{"formula": "TiSn3S6Se2", "sg": "P-3m1", "case": "neutral V_S (site 3 of 3), 36-site supercell, all Δμ = 0 relative to the elemental phases", "xc": "HSE06+D3(BJ)", "remark": "doubtful: it includes the strain energy of another functional's geometry", "defect formation energy [eV]": 1.85}
{"formula": "Ca2Cu4GeAs3", "sg": "C222", "xc": "vdW-DF3-opt1", "density of states within about 0.4 eV of the Fermi level [states/eV per atom]": 0.284}
{"formula": "Li3NbO4", "sg": "I-43m", "case": "V substituting for Nb, 1 in 4", "xc": "r2SCAN", "substitution energy [eV]": 1.32}
{"formula": "AuAg4In", "sg": "Cmmm", "xc": "r2SCAN", "lattice constant a [Å]": 4.115, "lattice constant b [Å]": 12.68, "lattice constant c [Å]": 4.144, "density [g/cm³]": 11.42, "mean distance to the nearest neighbour [Å]": 2.905, "shortest distance between two atoms [Å]": 2.885}
{"formula": "Mg2Zn5Te7", "sg": "Imm2", "case": "neutral V_Te (site 2 of 4), supercell size: 28 atoms", "xc": "r2SCAN", "mean outward shift of the defect site's first shell of neighbours [Å]": -0.174, "largest shift of a host atom [Å]": 0.856}
{"formula": "Y2Ir4GeSi3", "sg": "P-4m2", "case": "neutral V_Ir (site 1 of 3), 30-site supercell, all Δμ = 0 relative to the elemental phases", "xc": "PET-OMat-S (machine-learned potential)", "defect formation energy [eV]": 2.45}
{"formula": "BaMgLaRuO6", "sg": "I-4", "case": "Sr_Ba, 1 out of 4", "xc": "PET-OMat-S (machine-learned potential)", "remark": "not the ground state", "substitution energy [eV]": -0.42}
{"formula": "(010)-oriented double perovskite Ca2CrSbO6 surface", "case": "11.0 Å slab", "xc": "r2SCAN", "ionization potential [eV]": 5.00}
{"formula": "Zr2Ta2MoC5", "sg": "Imm2", "case": "(010) surface, 4.5 Å film", "xc": "HSE06", "theoretical band gap [eV]": 0.00}
{"formula": "NaAgF4", "sg": "I4/mcm", "case": "neutral V_Na, 24-site supercell, all Δμ = 0 relative to the elemental phases", "xc": "LDA", "defect formation energy [eV]": 7.20}
{"formula": "(100)-oriented USiS surface", "sg": "P4/nmm", "case": "3.7 Å slab", "xc": "PBEsol", "net moment [μB per atom]": 0.84}
{"formula": "Au4Ag", "sg": "I4/mmm", "case": "neutral V_Au (next to 12 Au), supercell size: 25 atoms", "xc": "HSE06", "density of states within about 0.4 eV of the Fermi level [states/eV per atom]": 0.223}